DFT results

ZrCl4 adsorbed on bare Ag(111) (coverage 0.87 per nm², intact) was studied in rev-vdW-DF2, where its shortest Zr-Ag bond length between adsorbate and surface equals 2.87 Å.

Mn(Al) in cubic aluminium antimonide (defect conc. 1E20/cm3, q = -1, 5 unpaired e⁻, excl. free-carrier scattering) was studied in PBEsol (partly with r2SCAN force constants) + T-matrix and Boltzmann transport (remark: the same calculation in r2SCAN missed its lab check on dopants that give free carriers; the defect's scattering is probably a little low; leaves out scattering by the defect's spin or reorientation), where its phonon thermal conductivity k_ph at 300 K for a Casimir length of 20 nm equals 3.86 W/mK, its phonon thermal conductivity k_ph at 300 K for a Casimir length of 100 nm equals 7.79 W/mK and its phonon thermal conductivity k_ph at 300 K for a Casimir length of 1000 nm equals 14.8 W/mK.

SiBr(CH3)2* → SiBrCH3* + CH3* on W(110) was studied in harmonic transition-state theory on optB88-vdW//rev-vdW-DF2 (remark: the same calculation in rev-vdW-DF2 missed its lab check on barriers), where its log10(k_f/s⁻¹) at 200 °C equals 6.9, its log10(k_f/s⁻¹) at 300 °C equals 7.8, its log10(k_f/s⁻¹) at 400 °C equals 8.4 and its log10 k_b (s⁻¹ per site, unit coverages) at 300 °C equals 10.6.

Within RPBE//rev-vdW-DF2, NH2 adsorbed on Si-terminated tetragonal WSi2(112) precovered with 7.2 N per nm² (1.24 nm² cell) (remark: the same calculation in rev-vdW-DF2 missed its lab check on clean surfaces; the surface itself rearranges) is found to have a formation energy ΔE_f with respect to gaseous NH3 and H2 of -0.81 eV and a change in adsorbate binding energy from the clean surface (positive = weakened, negative = strengthened) of -0.04 eV.

Within DFT-PBEsol, bulk diffusion of Ru in fcc Ir (remark: the same calculation in r2SCAN missed its lab check; not relaxed in its magnetic state) is found to have a vacancy-mediated migration barrier of substitutional Ru on Ir sites, as an Ru–vacancy pair of 3.00 eV.

Within PBEsol on r2SCAN geometries, Mo migration by the vacancy mechanism in NbSi2 (space group P6222) (on Nb's site, paired with a vacancy of Nb, rich limits set by the pure elements or spontaneous vacancies, ignoring other compounds) (remark: the same calculation in r2SCAN missed its lab check; an upper bound; diffusion in real samples may be far faster) is found to have a Nb-rich activation energy for diffusion via equilibrium vacancies of 8.81 eV and a Si-rich activation energy for diffusion via equilibrium vacancies of 6.83 eV.

atomic Hf on a single HfS2 sheet (1T polytype, isolated adatom) was studied in HSE06+D3(BJ)//r2SCAN+rVV10 (remark: the same calculation in r2SCAN+rVV10 missed its lab check on metal adatoms; the program warned about an electronic state), where its E_b of the adatom relative to the free atom (negative = bound) equals -4.782 eV.

Within PBE0-D3(BJ)//ωB97X-D3(BJ), the gas-phase dissociative ionization e⁻ + YEt2(OH) → YEt2 + OH⁺ + 2 e⁻ (remark: not checked against measurements) is found to have a thermodynamic threshold (T = 0 K) of 18.30 eV.

Within PBEsol with a finer k-mesh on r2SCAN+rVV10 geometries, a metal-ferroelectric-metal stack of (111)-oriented Pca2_1 Hf0.5Zr0.5O2 and Ir(111) electrodes at zero bias (6 cation planes thick, ordered alloy, fcc Ir strained to fit the film, abrupt single-domain model, polarization counted from cubic fluorite, with 1 O added for each outermost cation at its top interface, polarized toward the top interface) (remark: the same calculation in HSE06 missed its lab check) is found to have an electron barrier Φ_e at the interface with negative bound polarization charge of 1.91 eV, an electron barrier Φ_e at the interface with positive bound polarization charge of 2.74 eV, a hole Schottky barrier height with polarization pointing away from the interface of 2.11 eV and a φ_Bp at the interface where P points from the film into the electrode of 1.28 eV.

Zn diffusion along the Σ13 (31-40)[0001] symmetric tilt grain boundary in hcp Ru was studied in DFT-r2SCAN (remark: this method missed its lab check), where its solute segregation energy from the preferred site in bulk ruthenium (negative for binding) equals -0.76 eV.

One HF molecule in a-GeO2 (at the minimum-energy site of one simulation cell, centre 2.43 Å from the closest atom of the guest-free glass, closest contact H···O = 1.50 Å) was studied in r2SCAN+rVV10 (remark: not checked against measurements; a learned potential made the glass), where its solution energy (relative to the free gas, negative if bound) equals -0.70 eV and its ΔZPE of dissolution equals 0.08 eV.

the elementary step Si3H8* → SiH3SiH2SiH2* + H* on CoSi(100) (Co/Si termination, CO precoverage 3.4 nm⁻²) (surface cell area 1.17 nm²) was studied in optB88-vdW//rev-vdW-DF2 (remark: the same calculation in rev-vdW-DF2 missed its lab check on clean surfaces' barriers; it may split as it lands), where its reaction barrier measured from the adsorbed reactant equals 0.19 eV.